DFT results

| formula | method | ideal work of separation (W_sep) [J/m2] | d_min (film–substrate) [Å] | interface dipole potential [eV] |
|---|---|---|---|---|
| Pnma YScO3(100) on Pm-3m K3OI(100) | r2SCAN+rVV10 | 1.35 | 2.19 | 3.13 |